Simulation summary

Task: estimate the r2SCAN+U result for Mn5O24P6Sn (P1, triclinic).
Answer: K/G 2.61, longitudinal sound velocity 7.50 km s⁻¹, transverse sound velocity 3.78 km s⁻¹, mean sound velocity vm 4.23 km s⁻¹, θ_Debye 546 K and lower limit of lattice thermal conductivity 1.6 W m-1 K-1

Q: What does r2SCAN+rVV10 give for C4H6O6Zn (P2_1/c, monoclinic)?
A: The K/G is 1.81, the longitudinal sound velocity is 5.51 km s⁻¹, the transverse sound velocity is 3.11 km s⁻¹, the mean sound velocity vm is 3.46 km s⁻¹, the θ_Debye is 501 K and the lower limit of lattice thermal conductivity is 1.5 W m-1 K-1.

Q: What does DFT-r2SCAN give for ordered Ba0.75Sr0.25O (Cmmm, orthorhombic)?
A: The K/G is 1.93, the longitudinal sound velocity is 4.82 km s⁻¹, the transverse sound velocity is 2.67 km s⁻¹, the mean sound velocity vm is 2.97 km s⁻¹, the θ_Debye is 324 K and the lower limit of lattice thermal conductivity is 0.76 W m-1 K-1.

Q: What does DFT-r2SCAN give for GeNi6V (P4/mmm, tetragonal) (remark: metallic, and in good metals electrons carry most of the heat)?
A: The K/G is 2.26, the longitudinal sound velocity is 6.29 km s⁻¹, the transverse sound velocity is 3.32 km s⁻¹, the mean sound velocity vm is 3.71 km s⁻¹, the θ_Debye is 498 K and the lower limit of lattice thermal conductivity is 1.5 W m-1 K-1.

Q: What does DFT-r2SCAN give for Li3In(BO3)2 (P21/c)?
A: The K/G is 1.88, the longitudinal sound velocity is 6.52 km s⁻¹, the transverse sound velocity is 3.64 km s⁻¹, the mean sound velocity vm is 4.05 km s⁻¹, the θ_Debye is 565 K and the lower limit of lattice thermal conductivity is 1.7 W m-1 K-1.

Task: estimate the DFT-r2SCAN result for Au2Eu (Imma, orthorhombic) (remark: metallic, and in good metals electrons carry most of the heat).
Answer: K/G 3.30, longitudinal sound velocity 2.78 km s⁻¹, transverse sound velocity 1.29 km s⁻¹, mean sound velocity vm 1.45 km s⁻¹, θ_Debye 151 K and lower limit of lattice thermal conductivity 0.36 W m-1 K-1

Q: What does DFT-r2SCAN give for ScNbPt6 (P4/mmm) (remark: metallic, and in good metals electrons carry most of the heat)?
A: The K/G is 2.13, the longitudinal sound velocity is 4.78 km s⁻¹, the transverse sound velocity is 2.57 km s⁻¹, the mean sound velocity vm is 2.87 km s⁻¹, the θ_Debye is 341 K and the lower limit of lattice thermal conductivity is 0.88 W m-1 K-1.

Q: What does r2SCAN+rVV10 give for C8H8ClCuN2 (P-1)?
A: The K/G is 3.57, the longitudinal sound velocity is 3.27 km s⁻¹, the transverse sound velocity is 1.48 km s⁻¹, the mean sound velocity vm is 1.67 km s⁻¹, the θ_Debye is 226 K and the lower limit of lattice thermal conductivity is 0.72 W m-1 K-1.

Q: What does DFT-r2SCAN give for Hf2Ir (Fd-3m, cubic) (remark: metallic, and in good metals electrons carry most of the heat)?
A: The K/G is 3.16, the longitudinal sound velocity is 3.91 km s⁻¹, the transverse sound velocity is 1.85 km s⁻¹, the mean sound velocity vm is 2.08 km s⁻¹, the θ_Debye is 229 K and the lower limit of lattice thermal conductivity is 0.58 W m-1 K-1.

Q: What does DFT-r2SCAN give for MoTiV (Imma, orthorhombic) (remark: metallic, and in good metals electrons carry most of the heat)?
A: The K/G is 3.52, the longitudinal sound velocity is 6.07 km s⁻¹, the transverse sound velocity is 2.75 km s⁻¹, the mean sound velocity vm is 3.10 km s⁻¹, the θ_Debye is 369 K and the lower limit of lattice thermal conductivity is 1.0 W m-1 K-1.

Q: What does r2SCAN+rVV10 give for C10H14CdN8O2 (P-1)?
A: The K/G is 2.54, the longitudinal sound velocity is 3.41 km s⁻¹, the transverse sound velocity is 1.73 km s⁻¹, the mean sound velocity vm is 1.94 km s⁻¹, the θ_Debye is 269 K and the lower limit of lattice thermal conductivity is 0.82 W m-1 K-1.

Task: estimate the DFT-r2SCAN result for MgO4ZnZr (Imma, orthorhombic).
Answer: K/G 2.05, longitudinal sound velocity 7.14 km s⁻¹, transverse sound velocity 3.88 km s⁻¹, mean sound velocity vm 4.33 km s⁻¹, θ_Debye 567 K and lower limit of lattice thermal conductivity 1.6 W m-1 K-1

Q: What does r2SCAN+rVV10 give for CaMgSb2 (Pnma, orthorhombic) (remark: metallic, and in good metals electrons carry most of the heat)?
A: The K/G is 1.36, the longitudinal sound velocity is 4.11 km s⁻¹, the transverse sound velocity is 2.50 km s⁻¹, the mean sound velocity vm is 2.76 km s⁻¹, the θ_Debye is 272 K and the lower limit of lattice thermal conductivity is 0.56 W m-1 K-1.

Q: What does DFT-r2SCAN give for Na4Cr2O8·3H2O (Fdd2)?
A: The K/G is 1.94, the longitudinal sound velocity is 4.86 km s⁻¹, the transverse sound velocity is 2.69 km s⁻¹, the mean sound velocity vm is 3.00 km s⁻¹, the θ_Debye is 402 K and the lower limit of lattice thermal conductivity is 1.2 W m-1 K-1.

Q: What does DFT-r2SCAN give for Sc2GeSi (P21/m) (remark: metallic, and in good metals electrons carry most of the heat)?
A: The K/G is 1.43, the longitudinal sound velocity is 6.80 km s⁻¹, the transverse sound velocity is 4.09 km s⁻¹, the mean sound velocity vm is 4.52 km s⁻¹, the θ_Debye is 508 K and the lower limit of lattice thermal conductivity is 1.2 W m-1 K-1.

Task: estimate the DFT-r2SCAN result for As3GeSc4 (Pm-3m, cubic) (remark: metallic, and in good metals electrons carry most of the heat).
Answer: K/G 1.83, longitudinal sound velocity 5.66 km s⁻¹, transverse sound velocity 3.18 km s⁻¹, mean sound velocity vm 3.54 km s⁻¹, θ_Debye 384 K and lower limit of lattice thermal conductivity 0.89 W m-1 K-1

Task: estimate the DFT-r2SCAN result for HfNNb (P4/nmm, tetragonal) (remark: metallic, and in good metals electrons carry most of the heat).
Answer: K/G 1.85, longitudinal sound velocity 5.80 km s⁻¹, transverse sound velocity 3.25 km s⁻¹, mean sound velocity vm 3.62 km s⁻¹, θ_Debye 446 K and lower limit of lattice thermal conductivity 1.2 W m-1 K-1

Task: estimate the DFT-r2SCAN result for Mn3CoP4 (Pm) (remark: metallic, and in good metals electrons carry most of the heat).
Answer: K/G 1.04, longitudinal sound velocity 6.87 km s⁻¹, transverse sound velocity 4.46 km s⁻¹, mean sound velocity vm 4.89 km s⁻¹, θ_Debye 635 K and lower limit of lattice thermal conductivity 1.7 W m-1 K-1

Q: What does r2SCAN+rVV10 give for K3AlSe3 (P21/c)?
A: The K/G is 2.43, the longitudinal sound velocity is 3.29 km s⁻¹, the transverse sound velocity is 1.69 km s⁻¹, the mean sound velocity vm is 1.90 km s⁻¹, the θ_Debye is 181 K and the lower limit of lattice thermal conductivity is 0.38 W m-1 K-1.

Task: estimate the DFT-r2SCAN result for AuCu9Pd2 (P4/mmm, tetragonal) (remark: metallic, and in good metals electrons carry most of the heat).
Answer: K/G 2.96, longitudinal sound velocity 4.74 km s⁻¹, transverse sound velocity 2.29 km s⁻¹, mean sound velocity vm 2.57 km s⁻¹, θ_Debye 329 K and lower limit of lattice thermal conductivity 0.96 W m-1 K-1

Q: What does DFT-r2SCAN give for B3BeNaO6 (Pna2_1, orthorhombic)?
A: The K/G is 1.63, the longitudinal sound velocity is 4.81 km s⁻¹, the transverse sound velocity is 2.79 km s⁻¹, the mean sound velocity vm is 3.10 km s⁻¹, the θ_Debye is 418 K and the lower limit of lattice thermal conductivity is 1.2 W m-1 K-1.

Task: estimate the DFT-r2SCAN result for Bi2TeZr3 (Cmcm, orthorhombic) (remark: metallic, and in good metals electrons carry most of the heat).
Answer: K/G 1.54, longitudinal sound velocity 4.33 km s⁻¹, transverse sound velocity 2.56 km s⁻¹, mean sound velocity vm 2.83 km s⁻¹, θ_Debye 289 K and lower limit of lattice thermal conductivity 0.62 W m-1 K-1

Q: What does DFT-r2SCAN give for SiY2Zn (P2_1/m, monoclinic) (remark: metallic, and in good metals electrons carry most of the heat)?
A: The K/G is 1.54, the longitudinal sound velocity is 5.38 km s⁻¹, the transverse sound velocity is 3.18 km s⁻¹, the mean sound velocity vm is 3.52 km s⁻¹, the θ_Debye is 369 K and the lower limit of lattice thermal conductivity is 0.81 W m-1 K-1.

Task: estimate the DFT-r2SCAN result for CoRu5Sc6 (Immm, orthorhombic) (remark: metallic, and in good metals electrons carry most of the heat).
Answer: K/G 2.41, longitudinal sound velocity 5.47 km s⁻¹, transverse sound velocity 2.82 km s⁻¹, mean sound velocity vm 3.16 km s⁻¹, θ_Debye 372 K and lower limit of lattice thermal conductivity 0.97 W m-1 K-1

Q: What does DFT-r2SCAN give for BaLaNO (Pmc2_1, orthorhombic)?
A: The K/G is 4.26, the longitudinal sound velocity is 3.73 km s⁻¹, the transverse sound velocity is 1.58 km s⁻¹, the mean sound velocity vm is 1.78 km s⁻¹, the θ_Debye is 185 K and the lower limit of lattice thermal conductivity is 0.47 W m-1 K-1.

Task: estimate the DFT-r2SCAN result for AsBaO6V (P312, trigonal).
Answer: K/G 2.54, longitudinal sound velocity 5.93 km s⁻¹, transverse sound velocity 3.01 km s⁻¹, mean sound velocity vm 3.38 km s⁻¹, θ_Debye 420 K and lower limit of lattice thermal conductivity 1.2 W m-1 K-1

Q: What does DFT-r2SCAN give for Ge2Pt (P2_1/c, monoclinic) (remark: metallic, and in good metals electrons carry most of the heat)?
A: The K/G is 3.44, the longitudinal sound velocity is 4.08 km s⁻¹, the transverse sound velocity is 1.87 km s⁻¹, the mean sound velocity vm is 2.11 km s⁻¹, the θ_Debye is 238 K and the lower limit of lattice thermal conductivity is 0.63 W m-1 K-1.

Q: What does DFT-r2SCAN give for B2CrMg2Rh5 (P4/mbm, tetragonal) (remark: metallic, and in good metals electrons carry most of the heat)?
A: The K/G is 2.03, the longitudinal sound velocity is 6.09 km s⁻¹, the transverse sound velocity is 3.32 km s⁻¹, the mean sound velocity vm is 3.70 km s⁻¹, the θ_Debye is 471 K and the lower limit of lattice thermal conductivity is 1.3 W m-1 K-1.

Q: What does r2SCAN+rVV10 give for ScInSe2 (R-3m)?
A: The K/G is 1.68, the longitudinal sound velocity is 4.03 km s⁻¹, the transverse sound velocity is 2.32 km s⁻¹, the mean sound velocity vm is 2.58 km s⁻¹, the θ_Debye is 263 K and the lower limit of lattice thermal conductivity is 0.56 W m-1 K-1.

Q: What does DFT-r2SCAN give for ordered Ba0.5Sr0.5InSn (P6_3/mmc, hexagonal) (remark: metallic, and in good metals electrons carry most of the heat)?
A: The K/G is 1.50, the longitudinal sound velocity is 3.48 km s⁻¹, the transverse sound velocity is 2.07 km s⁻¹, the mean sound velocity vm is 2.29 km s⁻¹, the θ_Debye is 212 K and the lower limit of lattice thermal conductivity is 0.41 W m-1 K-1.

Task: estimate the r2SCAN+rVV10 result for Cl6IrK (F-43m, cubic).
Answer: K/G 3.07, longitudinal sound velocity 2.68 km s⁻¹, transverse sound velocity 1.28 km s⁻¹, mean sound velocity vm 1.44 km s⁻¹, θ_Debye 143 K and lower limit of lattice thermal conductivity 0.32 W m-1 K-1

Q: What does DFT-r2SCAN give for AlCaGePt2 (P4/nmm, tetragonal) (remark: metallic, and in good metals electrons carry most of the heat)?
A: The K/G is 6.00, the longitudinal sound velocity is 3.80 km s⁻¹, the transverse sound velocity is 1.40 km s⁻¹, the mean sound velocity vm is 1.59 km s⁻¹, the θ_Debye is 179 K and the lower limit of lattice thermal conductivity is 0.53 W m-1 K-1.